Q: What does HSE06 + SOC give for InAlSe2 (I4/mcm)?
A: The undoped Seebeck coefficient (a, 300 K) is 35 μV/K, the undoped Seebeck coefficient (a, 600 K) is 58 μV/K, the undoped Seebeck coefficient (a, 900 K) is 71 μV/K, the undoped Seebeck coefficient (c, 300 K) is -12 μV/K, the undoped Seebeck coefficient (c, 600 K) is -25 μV/K and the undoped Seebeck coefficient (c, 900 K) is -33 μV/K.